Simulation summary

Crystal, Symmetry, Case, Theory, Remark, Surface energy [J/m2]
C16 NiZr2, No. 140, "(101) facet, film 10.2 angstroms in thickness", PET-OMat-S (machine-learned potential), -, 1.63
CuO, P42/mmc, "(101) surface, 15.1 Å film", r2SCAN, -, 0.81
SnMg2Li, No. 8, "(010) facet, film 10.0 angstroms in thickness", PBEsol, doubtful: it includes the strain energy of another functional's geometry, 0.71
LiNaCl2, No. 123, "(110) facet, film 5.4 angstroms in thickness", revPBE, doubtful: it includes the strain energy of another functional's geometry, 0.01
wurtzite InN, P63mc, "(10-10) surface, 9.3 Å film", PW91, doubtful: it includes the strain energy of another functional's geometry, 1.23
YScN2, P4/mmm, "(110) surface, 4.7 Å film", PBEsol, doubtful: it includes the strain energy of another functional's geometry, 1.07
InSc2N3, No. 164, "(10-10) facet, film 5.6 angstroms in thickness", PET-OMat-S (machine-learned potential), -, 2.40
MnVB2, No. 38, "(010) facet, film 9.0 angstroms in thickness", PBEsol, -, 4.43